First-principles data

crystal  symmetry  theory  formation energy [eV per atom]
Sr2PtAu  Amm2, #38  r²SCAN  -0.9
NaNpMo2O8  I-4, #82  r2SCAN+U  -2.4
Y3NiPt8  Cm, #8  r²SCAN  -0.9
Mg3Hf2ZrN6  C2/m, #12  r²SCAN  -1.6
FeBr2F2  Cmmm, #65  r2SCAN+U+rVV10  -1.4
Sr2Pd4CuSb3  P-4m2, #115  r²SCAN  -0.8
KSrNpCl6  P-31c, #163  r2SCAN+U  -2.5
CoRh2IrAl4  R-3m, #166  r²SCAN  -1.0